| Crystal | Case | Functional | r_Zn–Cl (bond formed during the reaction) [Å] | Mayer bond order of the Zn–Cl bond formed in the reaction |
|---|---|---|---|---|
| intermediate in the gas-phase formation of Ni(C2H5)2 and Zn(C2H5)Cl from Ni(C2H5)Cl and Zn(C2H5)2 via ligand exchange | singlet spin state, old bonds retained alongside the new | ωB97X-D3(BJ) | 2.34 | 0.57 |